Simulation summary

## Se₆Sn₂Ti (P3̄1m, #162)
LDA results
remark: doubtful: it includes the strain energy of another functional's geometry
ΔEf: -0.52 eV/atom

## Co₂Fe₃ (I4/mmm, #139)
r2SCAN results
remark: doubtful: it includes the strain energy of another functional's geometry
ΔEf: -0.18 eV/atom